{"compound": "NaV2O6H", "space_group": "C2/c", "method": "r²SCAN", "electron effective mass at 3° from the c axis [m₀]": 2.1, "electron mass parallel to the b-axis [m₀]": 4.8, "electron effective mass at 3° from the normal to the bc plane [m₀]": 8.1}
{"compound": "Ru-Rh-Pd compound RuRhPd2", "space_group": "R3m", "method": "r²SCAN", "mean atoms-in-molecules (AIM) charge on Ru [e]": 0.18, "mean atoms-in-molecules (AIM) charge on Rh [e]": -0.02, "mean atoms-in-molecules (AIM) charge on Pd [e]": -0.08}